At the r²SCAN level, tetragonal intermetallic Y₂HfPt₄Ga₃ (#115) shows a states at Fermi level with spin-orbit coupling of 0.58 per eV per atom.

At the r2SCAN+rVV10 level, rhombohedral Ac₂PbAt₂ (#166) shows a hole mass (in the ab plane) of 1.0 m_e and a hole mass (along c) of 10 m_e.

At the HSE level, LiMnScCl6 (P-31c) shows a calculated band gap of 4.82 eV.

At the r2SCAN+U level, triclinic KFeHBP₂O₉ (#2) shows a calculated least direct gap slope with log volume of -2.16 eV, a log moment slope with log volume of 0.01 and a hydrostatic bulk modulus of 64.4 GPa.

At the r²SCAN level, rhombohedral La₃RhO₆ (lanthanum rhodium oxide) (#148) shows an electron density of states mass of 16 m_e, an effective density of conduction states at 300 K of 1.6e+21 per cm³, a distance to the next conduction band of 0.00 eV, a hole mass of 10 m_e, a hole density of states mass of 11 m_e and an effective density of valence states at 300 K of 9.1e+20 per cm³.

According to r²SCAN, ZrV2Ni4As4 (Pm) has a nearest neighbours (Ni–As) of 2.29 Å, a nearest neighbours (V–As) of 2.46 Å and a nearest neighbours (Zr–As) of 2.69 Å.

At the r²SCAN level, Sc2CuAu3 (P4mm) (remark: metallic, and in good metals electrons carry most of the heat) shows a bulk over shear modulus of 2.49, a longitudinal sound speed of 4.07 km/s, a transverse sound speed of 2.08 km/s, a mean sound speed of 2.33 km/s, a Debye temperature of 267 K and a minimum lattice thermal conductivity of 0.68 W/(m K).

At the r²SCAN level, monoclinic Na₂MnInSe₄ (sodium manganese indium selenide) (#10) shows a states at the Fermi level per eV per atom of its element (Mn 3d) of 0.40, a states at the Fermi level per eV per atom of its element (In 5s) of 0.002, a states at the Fermi level per eV per atom of its element (In 5p) of 0.014 and a states at the Fermi level per eV per atom of its element (Se 4p) of 0.32.